Q: What does r2SCAN give for PbFBr (P4/nmm) (in the PbFCl lattice)?
A: The calculated bandgap energy is 3.0 eV.

Q: What does PBE give for HfZrO4 (Pban)?
A: The calculated bandgap energy is 4.3 eV.

Q: What does PW91 give for GeBi2SeTe3 (Imm2) (remark: doubtful: the gap is so narrow that the bands may be crossed or inverted)?
A: The calculated bandgap energy is 0.1 eV.

Task: estimate the HSE06 result for MgAuP (Pnma).
Answer: calculated bandgap energy 0.0 eV

Q: What does HSE06 give for Sc2O2Se (I4/mmm)?
A: The calculated bandgap energy is 2.0 eV.

Q: What does GLLB-SC give for RbAu3Se2 (P-3m1)?
A: The calculated bandgap energy is 2.6 eV.

Q: What does r2SCAN give for LaReSbBi (I4/mmm)?
A: The calculated bandgap energy is 0.0 eV.

Q: What does GW (G0W0 from LDA) give for ordered W0.5Mo0.5Se1.5Te0.5 (P3m1) (uniaxially strained by -4.5% along [1-100]) (remark: doubtful)?
A: The calculated bandgap energy is 0.7 eV.